Formula  Space group  System  lab value  Theory  Remark  Result
Ag2Li  P-3m1  -  -  PET-OMat-S (machine-learned potential)  -  G_H 18.76 GPa; VRH-averaged elastic modulus E 50.69 GPa; elastic tensor component C11 98.08 GPa; elastic tensor component C12 49.14 GPa; elastic tensor component C13 32.12 GPa; elastic tensor component C33 90.06 GPa
Si(110) surface  -  5.8 Å film, hydrogen-capped  bulk Si (Fd-3m): smallest direct gap = 3.4 eV (298 K, at Γ)  HSE06  -  calculated minimum direct band gap 2.172 eV
monoclinic Cr3Se4(110) surface  -  7.0 Å film  -  RPBE  -  work function Φ 4.78 eV
MnS  R-3m  -  -  PBE  -  cell length a 3.640 Å; unit cell dimension c 8.824 Å
InGaAs2  R3m  (11-20) surface, 6.3 Å film  -  PBE  -  EA 4.49 eV
AlInN2(110) surface  I-42d  5.0 Å film  -  PBEsol  -  E_vac − E_VBM 5.09 eV
Te(111) surface  Pm-3m  7.3 Å film  Te (A8, P3121): work function = 4.76 eV (photoelectric)  LDA  -  work function Φ 4.87 eV
Bi2GeS2Te2  R3m  2D slab, 1 layer  -  rVV10  -  cleavage energy 0.40 J/m^2
F2INaO2  Cmcm  cadmium at the sodium position, 1 in 4  -  WC  doubtful: it includes the strain energy of another functional's geometry  substitution energy 2.71 eV
HfN2Ti  P2/m  tungsten at the titanium position (site 2 of 2), 1 in 6  -  PBE  -  substitution energy 3.45 eV
As2Se3  -  neutral vacancy on the arsenic sublattice (6-fold site) in a sheet, 30-atom cell  -  PBE  -  work function Φ 5.18 eV
Hf2TiVO8  P1  -  -  r2SCAN+D3(BJ)  -  highest spin moment of any atom 0.745 μ_B
Mg3S2Se3TeZn3  Pm  -  -  LAK  doubtful: it includes the strain energy of another functional's geometry  mixing energy relative to Zn6S2Se3Te and Mg6S2Se3Te in the Pm structure 8.634 meV atom⁻¹
MoSi4W(010) surface  P21/m  9.0 Å film  -  rSCAN  doubtful: it includes the strain energy of another functional's geometry  surface energy γ 2.30 J/m^2
FePdSi4  R-3m  (11-20) surface, 7.5 Å film  -  LDA  -  density of electronic states g(E) within roughly 0.2 eV on either side of the Fermi level 0.554 states/eV per atom
O3Rh2  R-3c  -  optical gap = 1.22 eV (O3Rh2-I, corundum, indirect, weak transition near 830 nm, reflectance)  r2SCAN  -  calculated band gap 0.98 eV